[HSE06+D3(BJ)] ordered Hf₀.₅Zr₀.₅SeTe [Pm, #6], two-dimensional structure, 1 layer (remark: doubtful: this k-mesh is coarse for a metal): VBM depth below vacuum = 5.10 eV
[r2SCAN meta-GGA] Pb3CdSeTe3 [Amm2], (010) surface, 22.0 Å film: VBM depth below vacuum = 4.72 eV
[r2SCAN meta-GGA] ordered Mg₀.₄Zn₀.₆S₀.₄Te₀.₆ [R3m, #160], (11-20) face, 4.2 Å film: VBM depth below vacuum = 6.02 eV
[r²SCAN+D4] La₂Si₂O₇ [C2/m, #12], (110) face, 11.4 Å film: VBM depth below vacuum = 5.61 eV